Compound	System	Functional	Remark	Ionization potential [eV]
ordered InTe0.5Se0.5	two-dimensional crystal	DFT-LDA	doubtful	5.62
GeSe	sheet, on the lattice of SnSe	HSE06@PBE	-	5.64
ordered W0.5Mo0.5O3	two-dimensional crystal	DFT-LDA	doubtful	8.22
GaS	sheet, +2.4% biaxial strain in its plane	DFT-LDA	-	6.17
BiSbTe3	two-dimensional crystal	rev-vdW-DF2	-	5.31
MgCaCl4	sheet	PBE+D3(BJ)	-	8.49
SnSiSSe3	two-dimensional crystal, on the lattice of SnGeSSe3	r2SCAN meta-GGA	doubtful	6.06
GeSb2Se4	sheet, -1% uniaxial strain in its plane, at right angles to a shortest lattice vector	HSEsol	doubtful: the step to a band edge, which was taken from another method's bands, may not hold here	5.04
GaTe	sheet	GGA-PBE	-	5.30
HfZrSe4	sheet, +3% uniaxial strain along a shortest lattice vector	GGA-PBE	-	5.60
Bi2SeTe2	two-dimensional crystal	r2SCAN meta-GGA	doubtful	6.13
GeSSe	two-dimensional crystal	r2SCAN meta-GGA	doubtful	6.12
ordered SnS1.5Se0.5	two-dimensional crystal	AM05	doubtful	6.25
ordered W0.5Mo0.5S2	two-dimensional crystal, -0.75% biaxial strain in its plane	HSEsol	-	6.23
BiCl3	two-dimensional crystal, +0.8% uniaxial strain in its plane, at right angles to a shortest lattice vector	revPBE	-	7.74
AlBSb2	two-dimensional crystal	DFT-LDA	-	4.96